DFT results

At the PBEsol level, AgCuZn2 (No. 225) (in the PdAgZn2 lattice) shows a density of states within about 0.2 eV of the Fermi level of 0.248 states/eV per atom, a mean Fermi velocity of 13.80 10⁵ m/s, a Drude plasma energy (mean over directions) of 9.430 eV and a resistivity times mean free path, ρλ (mean over directions) of 7.809 10⁻¹⁶ Ω m². According to rVV10, Mo2Te6Zr (No. 162) has a density of states within about 0.2 eV of the Fermi level of 0.634 states/eV per atom. According to SOGGA, ZrNiCuSi2 (I-4m2) (-1.2% uniaxial strain along [100]) has a density of states within about 0.2 eV of the Fermi level of 0.281 states/eV per atom, an energy relative to the unstrained cell of 1.242 meV/atom and a uniaxial stress, positive in tension of -2.294 GPa. At the WC level, TaB (Cmcm) shows a density of states within about 0.2 eV of the Fermi level of 0.212 states/eV per atom and a mean Fermi velocity of 6.551 10⁵ m/s. According to LDA, AlAsGaN (No. 156) (external pressure of 3 GPa) has a density of states within about 0.2 eV of the Fermi level of 0.139 states/eV per atom. According to AM05, CrB4 (Immm) (-1.6% uniaxial strain along [100]) has a density of states within about 0.2 eV of the Fermi level of 0.090 states/eV per atom. At the vdW-DF-C09 level, Ag5Al (No. 123) (uniaxial [100] strain of +1.5%) shows a density of states within about 0.2 eV of the Fermi level of 0.272 states/eV per atom, an energy relative to the unstrained cell of 0.349 meV/atom and a uniaxial stress, positive in tension of 0.555 GPa. According to PBEsol, CuGe2La2Pd (No. 187) (uniaxial [1-100] strain of +2.4%) has a density of states within about 0.2 eV of the Fermi level of 0.718 states/eV per atom, an energy relative to the unstrained cell of 4.013 meV/atom and a uniaxial stress, positive in tension of 2.407 GPa. According to r2SCAN, AlAu (No. 221) has a density of states within about 0.2 eV of the Fermi level of 0.321 states/eV per atom and a mean Fermi velocity of 11.20 10⁵ m/s. At the mBEEF level, CPbV2 (No. 194) (in the V2CSn lattice) shows a density of states within about 0.2 eV of the Fermi level of 0.641 states/eV per atom. At the r2SCAN level, Pd5Pt (P4/mmm) shows a density of states within about 0.2 eV of the Fermi level of 2.006 states/eV per atom. According to PBEsol, D019 WIr3 (P63/mmc) (remark: doubtful) has a density of states within about 0.2 eV of the Fermi level of 0.601 states/eV per atom. At the r2SCAN level, AgPd5V2 (No. 139) (in the V2NiPd5 lattice) shows a density of states within about 0.2 eV of the Fermi level of 0.561 states/eV per atom, a spin polarisation near the Fermi level of 76.20 % and a largest spin moment on one atom of 1.859 μB. At the PBEsol level, ScCoC2 (Amm2) (on the lattice of YCoC2) shows a density of states within about 0.2 eV of the Fermi level of 0.454 states/eV per atom and a mean Fermi velocity of 2.544 10⁵ m/s. At the rev-vdW-DF2 level, MoPt2-type Pt2W (external pressure of 4 GPa) shows a density of states within about 0.2 eV of the Fermi level of 0.553 states/eV per atom and a mean Fermi velocity of 5.692 10⁵ m/s. At the WC level, AlNbZr (No. 194) shows a density of states within about 0.2 eV of the Fermi level of 0.453 states/eV per atom. According to HSE06, LaPdPt4 (No. 65) has a density of states within about 0.2 eV of the Fermi level of 0.525 states/eV per atom. According to r2SCAN, BiLa2N (No. 129) has a density of states within about 0.2 eV of the Fermi level of 0.080 states/eV per atom. At the WC level, MoNNb (No. 129) ((001) biaxial strain, ε = -1%) shows a density of states within about 0.2 eV of the Fermi level of 0.288 states/eV per atom. According to optB86b-vdW, N2Zr3 (No. 167) has a density of states within about 0.2 eV of the Fermi level of 0.445 states/eV per atom. At the AM05 level, InLuPd4 (No. 216) shows a density of states within about 0.2 eV of the Fermi level of 0.552 states/eV per atom. According to vdW-DF3-opt1, AgAu4In (No. 12) (uniaxial [001] strain of -1.6%) has a density of states within about 0.2 eV of the Fermi level of 0.300 states/eV per atom. According to r2SCAN, Ca2S3Y (No. 164) (uniaxial strain ∥ [0001]: +3%, transverse dimensions constant) has a density of states within about 0.2 eV of the Fermi level of 0.222 states/eV per atom, an energy relative to the unstrained cell of 7.599 meV/atom and a uniaxial stress, positive in tension of 3.586 GPa. According to HISS, CNbTi (No. 166) has a density of states within about 0.2 eV of the Fermi level of 0.379 states/eV per atom. According to LDA, AsGePZn (No. 160) (external pressure of 1 GPa) has a density of states within about 0.2 eV of the Fermi level of 0.077 states/eV per atom. At the r2SCAN+rVV10 level, IrMo3Ti4 (No. 47) shows a density of states within about 0.2 eV of the Fermi level of 1.098 states/eV per atom. At the MGGAC level, Cd3Se2SnTe2 (No. 42) shows a density of states within about 0.2 eV of the Fermi level of 0.110 states/eV per atom. According to PBEsol, Zr4BN3 (Pm-3m) has a density of states within about 0.2 eV of the Fermi level of 0.323 states/eV per atom. At the HSE06 level, CoFeNi2 (No. 123) ((001) biaxial strain, ε = +1%) shows a density of states within about 0.2 eV of the Fermi level of 0.317 states/eV per atom, a spin polarisation near the Fermi level of -48.13 %, a largest spin moment on one atom of 3.394 μB, an energy relative to the unstrained cell of 1.032 meV/atom and a mean in-plane stress, positive in tension of 1.575 GPa. At the r2SCAN+D3(BJ) level, IrPtZnZr (No. 119) shows a density of states within about 0.2 eV of the Fermi level of 0.289 states/eV per atom and a mean Fermi velocity of 7.852 10⁵ m/s. According to LDA, MoSi (No. 221) has a density of states within about 0.2 eV of the Fermi level of 1.144 states/eV per atom and a mean Fermi velocity of 4.460 10⁵ m/s. According to HSEsol, C4HfZr3 (No. 139) has a density of states within about 0.2 eV of the Fermi level of 0.087 states/eV per atom.